According to ωB97X-D3(BJ), the gas-phase oxidative addition Ir(acac)(cod) + CH3CH2I -> Ir(C2H5)(acac)(cod)I (acac = acetylacetonate, cod = 1,5-cyclooctadiene) (acac: acetylacetonate, cod: 1,5-cyclooctadiene) has a partial charge on the product's iridium atom (Hirshfeld scheme) of 0.31 e.